DFT results

* Tl2Cu2STe3 in C2: optB88-vdW calculated electronic band gap 0.00 eV
* AuAg2Zn in P4/mmm: r²SCAN ρλ figure of merit for basal-plane transport 8.988 10⁻¹⁶ Ω m², ρλ figure of merit for c-axis transport 8.936 10⁻¹⁶ Ω m²